Simulation summary

At the r2SCAN+rVV10 level, a free-standing (101) slab of polar orthorhombic (Pca21) ZrO$_2$ with 6 cation layers (polar c axis, bare surfaces) (remark: the same calculation in HSE06 missed its lab check; it may have no barrier to the lower form; only metastable; the k-mesh can miss a band edge) shows an ionisation potential from the bulk valence band maximum at the positively polarised face of 5.83 eV and an E$_{vac}$ − E$_{VBM}$(bulk) at the negative polar surface of 7.31 eV.

According to one-shot HSE06 on r2SCAN+rVV10 orbitals and geometries, a slab model of the tetragonal HfO$_2$ (101) surface (P42/nmc, free-standing, 3 cation layers) (4 adsorbed H$_2$O per face per 45 Å² surface unit cell, indices based on a 3.6 × 3.6 × 5.2 Å unit cell) (remark: this method missed its lab check; it may have no barrier to the lower form; sensitive to the arrangement of H; only metastable; the k-mesh can miss a band edge) has a bulk-referenced ionization potential (average of the two surfaces) of 6.45 eV.

At the one-shot HSE06 on r2SCAN+rVV10 orbitals and geometries level, a free-standing (111) film of 5 cation layers cut from polar orthorhombic (Pca21) Hf0.5Zr0.5O2 (polar axis c, Hf and Zr in alternate planes, at +3% biaxial strain, bare) (remark: not checked against measurements; the k-mesh can miss a band edge) shows an ionization energy at the positive polar face of 7.15 eV, an ionization energy of the negative polar surface of 7.68 eV, an electron affinity (positive polarization face) of 2.20 eV, an electron affinity (EA) on the face with negative polarisation charge of 2.72 eV and a calculated band-gap energy (counting any surface states) of 4.95 eV.

According to one-shot HSE06 on r2SCAN+rVV10 orbitals and geometries, an unsupported (100) thin film of β-phase (C2/m) Ga$_2$O$_3$ with a thickness of 6 cation layers (planes indexed in a 12.2 × 3.0 × 5.8 Å lattice, (2×1) surface mesh, loading of 2 NH$_3$/35 Å² on each face) (remark: this method missed its lab check; some molecules are loosely bound and turn easily; sensitive to the arrangement of H; the k-mesh can miss a band edge) has a bulk-referenced ionization potential (average of the two surfaces) of 6.04 eV.

At the HSE06 on r2SCAN+rVV10 geometries level, a free-standing (112)-oriented anatase TiO$_2$ film (I41/amd, 8 cation layers thick) (clean surface) (remark: this method missed its lab check; the k-mesh can miss a band edge) shows a bulk-referenced ionization potential (average of the two surfaces) of 8.93 eV.